According to r2SCAN, ordered Ge0.5Sn0.5S2 in I-4 has a hole mass (harmonic mean over directions) of 0.670 m_e.